Calculated properties

AlN, magnesium–vacancy defect pair (MgAl–VAl), charge 0, spin 1, about Cs symmetry, nucleus: N with 3 Al at 1.88 to 1.90 Å, 3.56 Å from the atom with the most spin, mean of 2 alike | r²SCAN on HSE06 geometries (remark: the ground state is unsure; may be spin-contaminated; in a test radical the isotropic part was over 25% off the all-electron value) | isotropic ¹⁴N hyperfine coupling a: 24.4 MHz | axial ¹⁴N hyperfine coupling b (A∥ = a + 2b): 18.6 MHz